DFT results

In$_{4}$NAs$_{3}$ (R3m, no. 160), ε$_{biax}$ = -2.4% in the (10$\bar{1}$0) plane
functional: PET-OMAD-S (machine-learned potential)
energy relative to the unstrained cell: 9.763 meV/atom
mean in-plane stress, positive in tension: -2.589 GPa

ordered CuIn$_{0.5}$Ga$_{0.5}$S$_{2}$ (I$\bar{4}$, no. 82), ε$_{biax}$ = -1.5% in the (001) plane
functional: MACE-MPA-0+D3(BJ) (machine-learned potential)
energy relative to the unstrained cell: 1.979 meV/atom
mean in-plane stress, positive in tension: -1.080 GPa

GaAl$_{2}$As$_{2}$P (Cm, no. 8), +1.2% [100] uniaxial strain
functional: PET-OMAD-S (machine-learned potential)
energy relative to the unstrained cell: 1.163 meV/atom
uniaxial stress, positive in tension: 1.408 GPa

RhCo$_{4}$Ag (P$\bar{6}$, no. 174), +4.5% biaxial strain parallel to (10$\bar{1}$0), zero out-of-plane strain
functional: MACE-MPA-0 (machine-learned potential)
energy relative to the unstrained cell: 49.83 meV/atom
mean in-plane stress, positive in tension: 12.31 GPa

α-quartz SiO2 (P3221), +1% biaxial strain in the (0001) plane, other dimensions held
functional: DFT-LDA
energy relative to the unstrained cell: 0.269 meV/atom
mean in-plane stress, positive in tension: 0.798 GPa

ScGaO3 (P63/mmc), +2% uniaxial strain along [0001]
functional: MACE-MPA-0 (machine-learned potential)
energy relative to the unstrained cell: 2.193 meV/atom
uniaxial stress, positive in tension: 3.088 GPa

HfSn$_{3}$S$_{8}$ (R$\bar{3}$m, no. 166), -1% [1$\bar{1}$00] uniaxial strain
functional: DFT (PBE)
energy relative to the unstrained cell: 0.512 meV/atom
uniaxial stress, positive in tension: -0.619 GPa

C15 TiCo$_{2}$, +1.5% [001] uniaxial strain
functional: EAM (force field)
energy relative to the unstrained cell: 1.327 meV/atom
uniaxial stress, positive in tension: 2.109 GPa

ordered Si$_{0.5}$Ge$_{0.5}$ (P$\bar{6}$m2, no. 187), ε$_{biax}$ = -1.5% in the (10$\bar{1}$0) plane
functional: MS2
energy relative to the unstrained cell: 6.339 meV/atom
mean in-plane stress, positive in tension: -3.243 GPa

CdZnO2 (R3m), +2% biaxial strain in the (0001) plane, other dimensions held
functional: DFT (PBE)
energy relative to the unstrained cell: 7.183 meV/atom
mean in-plane stress, positive in tension: 4.006 GPa

SnSe2, sheet, +2.4% uniaxial strain in its plane, at right angles to a shortest lattice vector
functional: WC
energy relative to the unstrained cell: 4.151 meV/atom
uniaxial stress, positive in tension: 1.385 N/m

Be$_{2}$MgZn$_{2}$O$_{5}$ (Cm, no. 8), ε$_{biax}$ = +3% in the (001) plane
functional: DFT (PBEsol)
energy relative to the unstrained cell: 8.712 meV/atom
mean in-plane stress, positive in tension: 4.760 GPa